Simulation summary

Al2Si2O7 [P21/m, #11] was studied in AM05, where its harmonic mean of the directional hole effective masses equals 1.895 m₀.

NaAlSe2 [I-42d, #122] (+1.6% uniaxial strain along [110]) was studied in r²SCAN, where its harmonic mean of the directional hole effective masses equals 0.635 m₀, its energy relative to the unstrained structure equals 0.219 meV per atom and its uniaxial stress σ (positive in tension) equals 0.163 GPa.

C10H10Cl2ZnN6O2 [P-1, #2] was studied in r²SCAN+D3(BJ)-ATM, where its harmonic mean of the directional hole effective masses equals 1.645 m₀.

Within rev-vdW-DF2, MgSn2Cl6 [C2/m, #12] is found to have a harmonic mean of the directional hole effective masses of 1.691 m₀, a Hill-averaged shear modulus GH of 8.58 GPa, a modulus of elasticity (Hill average) of 22.52 GPa and a ν (Hill average) of 0.312.

HgCd3Zn4Te8 [R3m] was studied in r²SCAN, where its harmonic mean of the directional hole effective masses equals 0.191 m₀.

ZnHfO3 [Pnma] was studied in r²SCAN, where its harmonic mean of the directional hole effective masses equals 0.970 m₀ and its median energy of optical transitions equals 8.844 eV.

CS14 [R-3m] (+3% biaxial strain in the (0001) plane, other dimensions held) was studied in r²SCAN (remark: doubtful), where its harmonic mean of the directional hole effective masses equals 3.290 m₀.

Within rSCAN, Cs3H2F [Cmcm, #63] is found to have a harmonic mean of the directional hole effective masses of 0.962 m₀.